Simulation summary

When K2PdClBr3 (space group Amm2) is calculated with HSE06 hybrid DFT, the theoretical minimum vertical band gap is 2.598 eV.
When CuTe₂S (space group Cm) is calculated with rVV10, the volume is 25.3 Å³ per atom.
When Sn₇Si (space group R3m) is calculated with GFN1-xTB (tight binding), the minimum optical phonon frequency ω_min at the Γ point (imaginary modes negative) is 21.48 cm^-1.
When TiMoIr3Co3 (space group P-4m2) is calculated with r2SCAN meta-GGA, the electrical resistivity at 300 K is 14.9 μΩ·cm.
We ran DD-PBE0 on Li₂Ca₂Br₃Cl₃ (space group P1) and found that its theoretical electronic band gap is 7.56 eV.
We ran HSE06 hybrid DFT on CaSb₂S₃O (space group Cm) and found that its ΔHf is -1.00 eV atom⁻¹.
We ran HSE06 hybrid DFT on NbRhCu (space group I4mm) and found that its electronic density of states near the Fermi level (within about 0.2 eV) is 0.590 states/eV per atom and its average electron speed at the Fermi level is 3.300 10⁵ m/s.
We ran DFT (PBEsol) on Zn5Se2S2Te (space group Imm2) and found that its ΔHf is -0.65 eV atom⁻¹.
When SnGeO₂ (space group P4mm) (-4.5% biaxial (001) strain at constant perpendicular cell length) is calculated with HSE06 hybrid DFT, the theoretical minimum vertical band gap is 2.466 eV.
We ran DFT (PBEsol) on Ba₂YZrO₆ (space group C2/m) and found that its ΔHf is -3.09 eV atom⁻¹.
We ran DFT (PBEsol) on Ag2ZnSiS4 (space group Pmn21) (+1% biaxial strain in the (001) plane) and found that its strain energy Es is 1.431 meV/atom and its mean in-plane normal stress in the tension-positive convention is 1.131 GPa.
We ran DFT (PBEsol) on Ti₄InC₂As (space group P6̄m2) and found that its electrical resistivity at 300 K is 35.0 μΩ·cm.